KF (Fm-3m), (110) surface, 9.4 Å film; DFT-LDA (remark: doubtful: it includes the strain energy of another functional's geometry); γ_surf 0.55 J m⁻²
RhGe (100) surface (#62), film thickness 11.3 Å; PET-OMat-S (machine-learned potential); γ_surf 1.82 J m⁻²
NbRu2Al (P4/mmm), (110) surface, 4.3 Å film; MS2 (remark: doubtful: it includes the strain energy of another functional's geometry); γ_surf 2.56 J m⁻²
HfSiC2 (R3m), (11-20) surface, 6.6 Å film; SevenNet-l3i5 (machine-learned potential) (remark: doubtful: the cell, or its vacuum, may be too small for this result); γ_surf 1.23 J m⁻²
PdNi (R-3m), (10-10) surface, 6.1 Å film; DFT (PBEsol); γ_surf 2.02 J m⁻²
In2GaAs3 (100) surface (#44), film thickness 4.3 Å; DFT (PBEsol) (remark: doubtful: it includes the strain energy of another functional's geometry); γ_surf 0.51 J m⁻²
MgTe (110) surface (#216), film thickness 6.9 Å; DFT (PBE); γ_surf 0.33 J m⁻²
δ′-NbN (10-10) surface, film thickness 7.7 Å; DFT (PBE) (remark: doubtful: it includes the strain energy of another functional's geometry); γ_surf 2.28 J m⁻²